DFT results

According to HSE06 on r²SCAN geometries, an O atom (bonded to 2 Ga and 1 Zn at 1.85 to 1.88 Å) (the higher in coupling of 2 such) in amorphous ternary oxide containing gallium and zinc in a mole ratio of 2 to 1 (undefected host, quenched structure no. 8) (remark: such values missed their lab check; a learned potential made the glass) has a ¹⁷O QCC (C_Q) of 5.66 MHz.
At the r²SCAN+rVV10 level, the band of the antisymmetric Hf-O stretch of OH bonded to two Hf (mixed with the antisymmetric Hf-O stretch of O bonded to two Hf and Mo; 2 modes per cell) at the reacting site before the step O-H* + O-MoO2Cl* → (O)2MoO2* + HCl (earlier: MoO2Cl2 binds at O-H and loses Cl as HCl) on hydroxylated (001) surface of monoclinic HfO2 with 7.6 bridging OH groups per nm² (1.1 nm² supercell) shows a mean length of the bonds involved in the stretch of 2.088 Å and a Cartesian interatomic force constant along the bond of 7.1 eV/Å².
According to RPBE, B diffusion along the Σ3 (110) twist grain boundary in bcc W (remark: the same calculation in r2SCAN missed its lab check) has a ΔE_seg (reference: most stable solute site in bulk W, negative = segregation favored) of -1.50 eV.
At the HSE06 on r²SCAN geometries level, the recoil ejection of H from the surface of (2×1)-reconstructed Si0.5Ge0.5(100) surface with one H bonded to each dimer atom and 4.9 HCl per nm² added afterward (1.22 nm² slab at 0 K, H launched along the outward normal from 1.98 Å below the top atom, 1 bond to substrate Ge) (remark: not checked against measurements) shows a neutral H removal energy at frozen geometry of 3.23 eV.
According to PBEsol, antipolar Pbca-Hf0.5Zr0.5O2 with 12.5% of the host cations replaced by scandium and 3.12% of the oxygen sites left vacant to compensate (Hf14Zr14Sc4O62 SQS supercell, one configuration, matched to the polar phase's (001) plane at 0% biaxial strain, own lowest-energy orientation) (remark: not checked against measurements) has a smallest pseudocubic lattice constant of 5.038 Å, a median of the three pseudocubic lattice parameters of 5.072 Å and a longest cell edge in the pseudocubic setting of 5.209 Å.
According to ωB97M-V with measured sublimation enthalpies and rev-vdW-DF2's formation energy of the solid, the reaction 2 Ni(Me-amd)2(g) + 3 SiH2I2(g) → Ni2Si(s) + 2 SiI3N(C(CH3)(NCH3))(CH3)(g) + 2 HMe-amd(g) + 2 H2(g) (HMe-amd: N,N'-dimethylacetamidine, Me-amd: N,N'-dimethylacetamidinate) (remark: this method missed its lab check) has an enthalpy of reaction at 298 K of -6.44 eV.
At the HSE06 level, the Be interstitial complexed with a Mn atom occupying a Ga lattice site in wurtzite GaN (No. 186) (charge +2, spin 2, about Cs symmetry, nucleus: N with 1 Mn at 1.93 Å and 3 Ga at 1.97 to 1.98 Å, 1.93 Å from the atom with the most spin) shows a principal component of A(¹⁴N) with the smallest absolute value of -1.72 MHz, an intermediate-magnitude principal value of the ¹⁴N hyperfine tensor of -1.78 MHz, a largest-magnitude principal value of the ¹⁴N hyperfine tensor of -7.28 MHz and a core contribution to A_iso(¹⁴N) of 1.49 MHz.
At the HSE06 level, H interstitial in amorphous In-Ta-O (In:Ta = 5:1) (Fermi energy at E_C, chemical potential set by ½H2) (remark: a learned potential made the glass; not checked against measurements; single trapped electrons weren't searched, and may be lower in hybrids) shows a std. dev. of formation energy over sites, q = +1 of 0.22 eV and an intersite standard deviation of the energy of formation at charge -1 (hydride centres only at charge -1) of 0.32 eV.
At the r²SCAN+rVV10 level, HNMe2 adsorbed on bare RuO2(110) (coverage 0.85 per nm², intact) (remark: the slab's magnetism is unchecked; the slab's magnetism is probably much exaggerated) shows a substrate deformation energy E_def,sub of 0.11 eV, a deformation energy of the adsorbate of 0.05 eV, a ΔE_int of the deformed adsorbate and slab of -2.53 eV and a nonlocal dispersion contribution to the adsorption energy of -0.40 eV.
According to harmonic transition-state theory on RPBE//rev-vdW-DF2, the reaction Ru(PhEt)(chd)* + O* → Ru(chd)* + cyclo[C(CH2CH3)CH(O)CHCHCHCH]* on Ru(10-15) precovered with 5.9 O per nm² (1.69 nm² cell, PhEt: ethylbenzene, chd: 1,3-cyclohexadiene) (remark: a bond is so stretched that an adsorbate may be little more than its pieces; the layer rearranges into a higher form than its reference, and a lower one may exist; the search may have missed a lower arrangement of the layer; the barrier may be too low, as DFT didn't follow the whole path; only an estimate, as no saddle converged; may be too fast, as any rise to the separated fragments isn't counted) has a log10 of the forward rate constant in s⁻¹ at 200 °C, per site at unit coverages of -1.8, a log10 of the forward rate constant in s⁻¹ at 300 °C, per site at unit coverages of 0.9 and a log10 of the forward rate constant in s⁻¹ at 400 °C, per site at unit coverages of 2.8.
According to r²SCAN+rVV10 on r²SCAN geometries, an extra Rh atom in amorphous ZrSiO4 (charge +1, Fermi level at mid-gap, mean over cells' lowest sites) (remark: not checked against measurements; a learned potential made the glass) has a solution energy relative to bulk Rh of 1.71 eV and an insertion energy relative to an isolated Rh atom of -4.08 eV.
At the r2SCAN level, an O atom (bonded to 3 In and 1 Zn; 2.96 Å from the defect) at an O vacancy with one H 2.6 Å away (charge -1; as H on metal; the missing O was bonded to 3 In and 1 Zn; the metals nearest to the vacant site are Ga at 1.7 Å, In at 1.7 Å, In at 2.5 Å, In at 2.9 Å and Zn at 3.2 Å) in amorphous In-Ga-Zn-O (In:Ga:Zn = 4:1:1) (remark: not checked against measurements; a learned potential made the glass; metals trap two of the electrons, and in HSE06 such forms are almost never as stable as charge +1; without the cell's charged background, about 0.2 eV higher per unit of positive charge; with the core hole its sign may differ) shows an initial-state O 1s core-level shift (CLS) from the mean O binding energy in the defect-free film of -0.11 eV and an initial-state oxygen 1s core-electron binding energy minus that of the same atom without the defect of 0.04 eV.
At the rev-vdW-DF2 level, an ordered monolayer of the alkyne C10H18 (Ge-H* + R-C≡CH → Ge-CH=CHR*, R = octyl) on Ge(111) with every atop Ge site capped by one H atom (4.81 × 10¹⁴ molecules/cm², 2 per cell) (remark: this kind of calculation missed its lab check; such changes were mostly too negative) shows a ΔΦ (vacuum level shift, no band bending) of -1.07 eV.
According to HSE06, the Li interstitial complexed with a N atom occupying an O lattice site in α-quartz SiO2 (charge -1, spin 1/2, about C1 symmetry, nucleus: O with 2 Si at 1.62 to 1.71 Å, 1.71 Å from the atom with the most spin) (remark: this charge is never the stable one) has a local p-channel spin population (PAW-sphere projection) of 0.101 electrons.
At the HSE06 on r²SCAN geometries level, N on As's site at the As core of the 30° Shockley partial in BAs (F-43m) (Burgers vector 1/6⟨112⟩, line along ⟨110⟩, glide plane (111), core structure: glide set, with its core atoms paired along the line, one defect per 13.5 Å of line) (remark: not checked against measurements) shows a most stable charge state at the dislocation core with the Fermi level at mid-gap of -2 e and a most stable charge state in the bulk with the Fermi level at mid-gap of 0.00 e.
At the r²SCAN+rVV10 level, the etch step *NH + HCl(g) → Cl (on 1 Si) + *NH-H (HCl splitting its H-Cl bond; once the site has reacted with 1 HCl) on pristine β-Si3N4(10-10) (1.32 nm² supercell) (remark: other bonds change too) shows a ZPE(product) − ZPE(separated reactants) of 0.15 eV.